Calculated properties

Crystal; Space group; Theory; Result
YAuSi; Pmmm; r2SCAN; resistivity times mean free path along worst axis 30.2 ×10⁻¹⁶ Ω m²
orthorhombic Er3Os; Pnma; r2SCAN; resistivity times mean free path along worst axis 34.6 ×10⁻¹⁶ Ω m²
Pd8Pt2Sn; C2/m; r2SCAN; resistivity times mean free path along worst axis 13.1 ×10⁻¹⁶ Ω m²
monoclinic Li4MnAlO6; C2; r2SCAN+U; "resistivity times mean free path along worst axis 69.7 ×10⁻¹⁶ Ω m²; spin polarisation of current 100 %"
hexagonal ScRh6GeP3; P-6; r2SCAN; resistivity times mean free path along worst axis 46.1 ×10⁻¹⁶ Ω m²
Cu2Au2Ge; C2/m; r2SCAN; resistivity times mean free path along worst axis 16.7 ×10⁻¹⁶ Ω m²
rhombohedral MnV3Se6; R3; r2SCAN; "resistivity times mean free path along worst axis 870 ×10⁻¹⁶ Ω m²; spin polarisation of current 98 %"
tetragonal Ti4TaBi2; I4/mcm; r2SCAN; "resistivity times mean free path along worst axis 51.3 ×10⁻¹⁶ Ω m²; spin polarisation of current -13 %"